DFT results

According to r2SCAN meta-GGA, Cu₆TiGeS₈ in F4̄3m, cubic has a volume of 18 Å³/atom. At the r2SCAN meta-GGA level, Sr6MgRu2O12 in C2/m shows a bulk modulus of 124 GPa. According to r2SCAN+U, CaLaCoO4 in I4mm has a shear modulus of 96.2 GPa, a Young's modulus of 243 GPa, a Poisson ratio of 0.26, a density of 5.91 g/cm³, a hydrostatic bulk modulus of 171 GPa and a universal anisotropy index of 0.20. According to r2SCAN meta-GGA, LaAgO₃ in Pbcm, orthorhombic has a mean Bader basin volume (Ag) of 16.7 Å³, a mean Bader basin volume (La) of 18.0 Å³ and a mean Bader basin volume (O) of 13.4 Å³.